Computed values

In the lab, unstrained SiC (2H, P63mc) shows a band gap of 3.2 eV. We ran GW (G₀W₀@PBE) on 2H-SiC (-1% isotropic strain within the (112̄0) plane) and found that its calculated band-gap energy is 3.05 eV.
As measured, SrTiO3 (cubic, Pm-3m) at ambient pressure has a static permittivity of 310. We ran PBEsol on SrTiO3 in P4mm (at 20 GPa) (remark: doubtful) and found that its static k value is 108.7.
When Sc₂AlN₃ in I4̄m2 is calculated with PBE, the V/N is 13.3 Å3/atom.
In experiments on unstrained Li2ZnSnSe4 (monoclinic, Pc), the band gap is 2.0 eV. We ran HSE06 on Li2ZnSnSe4 in I-4 (-1% biaxial strain in the (001) plane) and found that its calculated direct band gap is 2.446 eV.
As measured, AlP (zinc-blende, F-43m) has an electronic permittivity of 7.5. When wurtzite AlP in P63mc is calculated with PBE, the average ε_∞ is 8.154.
When Ti₄MgZnS₈ in F4̄3m is calculated with WC (remark: doubtful), the magnetic moment is 0.05 μB/atom.
We ran EAM (force field) on WMo₃ in P4/mmm (+0.75% isotropic strain within the (001) plane) and found that its V/N is 15.9 Å3/atom.
When MnC₂O₆ in P2₁/c (non-spin-polarized) is calculated with LDA (remark: doubtful: it includes the strain energy of another functional's geometry), the total energy relative to the ferromagnetically initialized calculation is 1277 meV per Mn atom.